Calculated properties

- Hf3S4Se2, sheet: PBE (remark: doubtful) electron effective mass 0.41 m_0
- Au7InO4 (space group C2/m, monoclinic): r²SCAN electron effective mass 0.74 m_0
- AuKS (space group Cmcm, orthorhombic), -1.6% uniaxial strain along [001]: r²SCAN electron effective mass 0.47 m_0
- AlInSb2 (space group P3m1, trigonal), +1% uniaxial strain along [11-20]: PBEsol electron effective mass 0.04 m_0
- Ga2SeS, two-dimensional (2D) nanosheet, -1% uniaxial strain along a shortest lattice vector: PW91 electron effective mass 0.19 m_0
- Mo2SSe3 (space group Pmn21, orthorhombic), -2.4% biaxial strain in the (001) plane, other dimensions held: r2SCAN+D3(BJ) (remark: doubtful) electron effective mass 0.49 m_0
- AlB3N4 (space group Pm, monoclinic), -2% uniaxial strain along [100]: rev-vdW-DF2 electron effective mass 0.60 m_0
- Pb3ZrHf2O9 (space group Cm): PBE (remark: doubtful) electron effective mass 0.35 m_0
- Ti2HfBa3O9 (space group Pmm2, orthorhombic): PBE electron effective mass 0.80 m_0
- Cr2NaK3O8 (space group P-3m1, trigonal), +2% uniaxial strain along [0001]: PBEsol (remark: doubtful) electron effective mass 4.87 m_0
- TiZrHf2O8 (space group Cm, monoclinic), +3% uniaxial strain along [001]: PBE electron effective mass 1.03 m_0
- PZT 50/50 (Pb2ZrTiO6) (space group P4/mmm, tetragonal): PBEsol (remark: doubtful) electron effective mass 0.27 m_0
- half-Heusler NiTiSi: r²SCAN electron effective mass 0.93 m_0
- α-cesium lead bromide: PBEsol electron effective mass 0.19 m_0
- CuLiCl2 (space group R-3m, rhombohedral): r²SCAN electron effective mass 0.40 m_0
- CsGeI2Br (space group Pmmm), +2% biaxial strain in the (001) plane: PBE electron effective mass 0.22 m_0
- SnZn2GeN4 (space group Pc, monoclinic): PBEsol electron effective mass 0.11 m_0
- Pb3Mg2S4Se (space group Imm2, orthorhombic), +1% biaxial strain in the (001) plane: rev-vdW-DF2 electron effective mass 0.26 m_0
- calcium peroxide (CaO2) (space group I4/mmm, tetragonal), on the lattice of SrO2: r²SCAN electron effective mass 1.00 m_0
- GeSi7C8 (space group R3m, rhombohedral), -2% uniaxial strain along [0001]: PBE electron effective mass 0.44 m_0
- In2GaAlO6 (space group Cm), +2% biaxial strain in the (001) plane: PBEsol electron effective mass 0.21 m_0
- SnHfMg4O8 (space group P2/m, monoclinic): PBEsol electron effective mass 0.39 m_0
- MoW3S4Se4 (space group Pm, monoclinic), +1.5% uniaxial strain along [010]: r2SCAN+rVV10 electron effective mass 0.66 m_0
- HfGeTi2O8 (space group Pmm2, orthorhombic), -3% biaxial strain in the (001) plane: SCAN electron effective mass 3.74 m_0